{"compound": "elementary step HCOOH* → HCO* + OH* over Ru(0001) in the presence of 5.9 preadsorbed CO species per nm²", "system": "lateral cell area: 1.02 nm²", "method": "harmonic transition-state theory on r2SCAN+rVV10//rev-vdW-DF2", "remark": "the same calculation in rev-vdW-DF2 missed its lab check on clean surfaces' barriers; any barrier to entering the layer is left out", "log10(s_r) at 300 °C, with s_r the reactive sticking coefficient without blocking by the layer": 0.0}
{"compound": "CH3CH2I* dissociation to C2H5* + I* on CO/Rh(111) with 9.9 CO species/nm²", "system": "lateral cell area: 1.01 nm²", "method": "harmonic transition-state theory on RPBE//rev-vdW-DF2", "remark": "any barrier to entering the layer is left out", "log10(s_r) at 300 °C, with s_r the reactive sticking coefficient without blocking by the layer": -23.1}
{"compound": "bond cleavage in CH3CH2OH* to yield CH3CH2O* and H* on Mo(110) with an acetylacetonate adlayer of 2.3 ligands nm⁻²", "system": "1.75 nm² cell, acac: acetylacetonate", "method": "harmonic transition-state theory on RPBE//rev-vdW-DF2", "remark": "the layer has a lower arrangement that the search missed; the barrier may be too high, as the path starts above the reactants' lowest state; any barrier to entering the layer is left out", "log10(s_r) at 300 °C, with s_r the reactive sticking coefficient without blocking by the layer": -11.1}
{"compound": "CH3CH2I* dissociation to C2H5* + I* on Cl/Ir(111) with 7.8 Cl atoms/nm²", "system": "lateral cell area: 1.03 nm²", "method": "harmonic transition-state theory on RPBE//rev-vdW-DF2", "remark": "the barrier may be too high, as the path starts above the reactants' lowest state; the layer rearranges into a higher form than its reference, and a lower one may exist; the search may have missed a lower arrangement of the layer; a lower path, on which other bonds change too, may exist", "log10(s_r) at 300 °C, with s_r the reactive sticking coefficient without blocking by the layer": -29.5}